Simulation summary

compound; symmetry; system; theory; remark; result
α-quartz silicon(IV) oxide; -; hafnium–oxygen defect pair (Hf_Si–Oᵢ), minimum-energy configuration at every charge state; DFT (r2SCAN); not checked against measurements; "Ω_rel for q = -1 with E_F at the valence-band maximum 31.6 Å^3; relaxation volume for q = -1, E_F at the CBM 16.7 Å^3"
gas-phase dissociative electron attachment e⁻ + SnCl3(hfac) → SnCl2(hfac) + Cl⁻; -; hfac: hexafluoroacetylacetonato; PBE0-D3(BJ)//ωB97X-D3(BJ); not checked against measurements; 0 K thermochemical limit for the reaction -0.18 eV
one Na adatom on unsupported graphene with one missing C atom, under 4% biaxial tension; -; -; RPBE on r²SCAN+rVV10 geometries; not checked against measurements; through-plane migration barrier across the sheet from the landing site 4.34 eV
interstitial In near the a-HfO₂/a-InGaZn₄O₇ interface; -; within amorphous HfO₂, 0.4 Å off interface 1, attached to 4 O in charge state q = +3, to 3 O in charge state q = +1; DFT (r2SCAN); "one site in one model; one charge is only metastable; includes a wider rearrangement of the stack; the defect moves or rebonds away from this site; not converged with the cell's size; the same calculation in HSE06 missed its lab check"; trap energy E_T − E_V for the +2/+1 transition, with respect to the a-InGaZn₄O₇ valence band 1.81 eV
hafnium zirconate; #7; aluminum–scandium defect pair (AlHf–ScHf), polar orthorhombic phase, Hf and Zr in alternate (001) planes, charge -1, spin 1/2, about C1 symmetry, nucleus: Zr with 7 O at 2.02 to 2.33 Å, 2.33 Å from the atom with the most spin; hybrid DFT (HSE06); this charge is never the stable one; "quadrupole interaction constant eQV_zz/h for zirconium-91 -45.6 MHz; quadrupolar asymmetry parameter η_Q 0.58; Voronoi atomic spin population ρ -0.007 electrons; N_s↑ − N_s↓ in the atom's PAW sphere -0.001 electrons; atomic d spin population ρ_d (PAW sphere) -0.005 electrons"
antipolar Pbca-ZrO₂ with 12.5% of the host cations replaced by scandium and 3.12% of the oxygen sites left vacant to compensate; -; Zr₂₈Sc₄O₆₂ SQS supercell, one configuration, matched to the polar phase's (001) plane at 0% biaxial strain, own lowest-energy orientation; DFT (r2SCAN); not checked against measurements; ΔE relative to the polar Pca2_1 film 0.5 meV per formula unit
zinc monoselenide; #216; under uniaxial tension along [110], all other stress components relaxed; DFT (r2SCAN); -; "separation of the zinc–selenium neighbours most extended by the load at 0% applied tensile strain 2.454 Å; separation of the zinc–selenium neighbours most extended by the load at 1% applied tensile strain 2.461 Å; separation of the zinc–selenium neighbours most extended by the load at 2.5% applied tensile strain 2.470 Å; separation of the zinc–selenium neighbours most extended by the load at 5% applied tensile strain 2.490 Å; separation of the zinc–selenium neighbours most extended by the load at 7.5% applied tensile strain 2.511 Å; separation of the zinc–selenium neighbours most extended by the load at 10% applied tensile strain 2.534 Å"
La on Ta's site in amorphous Ta39Al14N47; -; mean over sites; PBEsol on r²SCAN geometries; "not checked against measurements; a learned potential made the glass; sites were chosen for an easy hop of the host's atom"; migration energy for exchange with a neighbouring Ta vacancy 0.99 eV
interstitial O near the a-HfO₂/a-In₂O₃ interface; -; in amorphous In₂O₃, 1.0 Å from interface 1, coordinated by 1 Hf and 2 In in charge state +2 and by 2 Hf and 2 In in charge state -2; TASK; "one site in one model; the defect moves or rebonds away from this site; not converged with the cell's size; its depth differs with its charge; the same calculation in HSE06 missed its lab check"; "U_eff (q = 0) 1.03 eV; U_eff (q = -1) -0.55 eV"
pentatitanium trisilicide; #193; one F atom captured by the Si monovacancy; r²SCAN+rVV10 on rescaled r²SCAN geometries; not checked against measurements; "log10 of the vacancy-to-host-atom ratio at which half of the fluorine is trapped at 100 °C -3.0; log10 of the vacancy-to-host-atom ratio at which half of the fluorine is trapped at 400 °C -2.2; log10 of the vacancy-to-host-atom ratio at which half of the fluorine is trapped at 800 °C -1.8"
molybdenum; #229; I–vacancy complex, equilibrium vacancies, 1 bar HI + 1 bar H₂, compound formation excluded; DFT (r2SCAN); not checked against measurements; "log10 of the iodine solubility (atoms per host atom) at 100 °C -55.2; log10 of the iodine solubility (atoms per host atom) at 400 °C -33.0; log10 of the iodine solubility (atoms per host atom) at 800 °C -22.6"
surface reaction AlI₃(a) → AlI₂(a) + I(a) on the Al termination of Al₃Ta(110) in the presence of 17.2 preadsorbed Al atoms per nm²; -; supercell area of 1.4 nm²; harmonic transition-state theory on r²SCAN+rVV10//rev-vdW-DF2; "the same calculation in rev-vdW-DF2 missed its lab check on clean surfaces' barriers; may be too fast, as any rise to the separated fragments isn't counted"; "log10 k_f(200 °C) in s⁻¹ 12.4; log10 k_f(300 °C) in s⁻¹ 12.4; log10 k_f(400 °C) in s⁻¹ 12.4; log10 of the reactive sticking probability at 300 °C 0.0"
SiH₃SiH₂SiH₂* dissociating to SiH₂SiH₂* + SiH₃* on Mo/Si-terminated tetragonal MoSi₂ (110); -; -; rev-vdW-DF2; "this method missed its lab check; a bond is so stretched that an adsorbate may be little more than its pieces"; forward barrier E_a,fwd, referenced to the adsorbed reactant 0.41 eV
niobium monoarsenide; #109; self-supporting film (orientation (100), thickness 0.69 nm), 4 atomic layers thick, top surface covered by an ordered nitrogen overlayer at 2.4 atoms nm⁻²; PBEsol on rescaled r²SCAN geometries; this method missed its lab check on elements' work functions; mean work function φ (upper and lower surfaces) 4.78 eV
adsorbed Mn monomer on compressively strained Au(111) (1.5%, biaxial); -; -; transition-state theory on RPBE with r²SCAN+rVV10's prefactor; "not checked against measurements; only a scale, as the barrier is under 3 kT"; "Γ_hop per path in the easiest direction at 25 °C 3.6e+11 s⁻¹; Γ_hop per path in the easiest direction at 100 °C 5.2e+11 s⁻¹; Γ_hop per path in the easiest direction at 250 °C 8e+11 s⁻¹; Γ_hop per path in the easiest direction at 400 °C 1e+12 s⁻¹"
zinc-blende SiGe; #216; iridium-for-silicon substitution (IrSi), alloy with ordered site occupancy, spin-only moment 0 μ_B at charge state +1, 1 μ_B at charge state 0; hybrid DFT (HSE06); -; "generalised configuration coordinate offset ΔQ between the +1 and 0 charge states 2.57 amu^½ Å; largest shift in atomic position between the relaxed +1 and 0 charge states 0.11 Å"